First-principles data

Co2PtCu4Al3 in P3m1, neutral Cu-on-Co antisite (11-fold site), 30-atom cell, from the pure elements | GGA-PBEsol | formation energy: -0.49 eV
monoclinic Rb2SrZn2SeS3 in Cm, no. 8 | LDA (remark: doubtful: it includes the strain energy of another functional's geometry) | formation energy referenced to the C2/m phases of Rb2SrZn2S4 and Rb2SrZn2Se4: -1.430 meV/atom
CoPt8 in I4/mmm | PBEsol+DMFT | largest screened d-shell local moment in the paramagnetic phase: 1.806 μ_B | highest instantaneous on-site magnetic moment of the d electrons: 2.011 μ_B
trigonal Al2NP in P3m1, no. 156, Sn_P defect (site 2 of 2), 1 out of 8 | r²SCAN | cell length a: 3.451 Å | lattice parameter c: 11.77 Å | average distance from the dopant site to its 4 nearest neighbors: 2.597 Å | relative change in volume per atom: 1.035 %
monoclinic LaAg6Al6 in C2/m, no. 12, Va_Al^0 defect (site 2 of 2), 26-atom supercell, elemental reference states | HSE (remark: doubtful: it includes the strain energy of another functional's geometry) | formation energy: 0.75 eV
cubic Y3Ni6Al2 in Im-3m, no. 229, La_Y defect, 1 out of 12 | HSE | density of states N(E) averaged over approximately E_F ± 0.4 eV: 0.431 states/eV per atom
monoclinic MgZn3Si4N8 in C2, no. 5 | PET-OMat-S+D3(BJ) (machine-learned potential) | compression modulus: 194 GPa
tetragonal ScRhCu2 in P4/mmm, no. 123, Mn_Rh defect, 1 out of 8 | r²SCAN | energy of substitution: 2.07 eV
monoclinic Zn3SSe2 in Cc, no. 9, I_S defect, 1 out of 6 | TM (remark: doubtful: it includes the strain energy of another functional's geometry) | energy of substitution: 2.52 eV
MgPdGa, thin (10-10)-oriented layer, ca. 8 Å thick, in the ordered crystal's own setting, outermost Ga sites occupied by Al | r²SCAN | work function: 4.30 eV
WC-type hafnium monosulfide, (11-20) surface plane, 6.7-Å-thick slab | r²SCAN | surface energy per unit area: 1.95 J/m^2
rhombohedral Na2LiMoO3F3 in R3, no. 146 | CHGNet 0.3.0 (machine-learned potential) | elastic stiffness constant C44: 15.56 GPa | ν_H: 0.323 | longitudinal wave velocity of the polycrystalline aggregate: 4.353 km s⁻¹ | transverse acoustic velocity v_T in polycrystalline form: 2.225 km s⁻¹ | Debye characteristic temperature from elastic data: 315.4 K
triclinic Ta2W4PS9Se2 in P1, no. 1, widely separated impurity pair | HSE06+D3(BJ) (remark: doubtful: it includes the strain energy of another functional's geometry) | pair association energy (negative favors association): 0.036 eV
ZrSnTe4 in Cmc21, sheet, 1 layer | rev-vdW-DF2 (remark: doubtful: two programs disagree under rev-vdW-DF2) | CBM effective mass: 0.63 m₀
monoclinic ordered In0.6Al0.4P in C2, no. 5 | HSE | volume: 23.4 A^3/atom
tetragonal Ag2AuVS4 in I-42m, no. 121, (100) surface plane, 5.5-Å-thick slab | HSE | computed band gap: 1.73 eV